First-principles data

Sc2MgN in P63/mmc by DFT-r2SCAN -> shear modulus 39 GPa, Young's modulus (Y) 100 GPa
Li3TaPd3S4 in P-43m by HSE06 with spin-orbit coupling -> ΔE_g (smallest vertical gap minus band gap, HSE06 with SOC) 0.13 eV, spin–orbit lowering of the HSE06 gap E_g 0.09 eV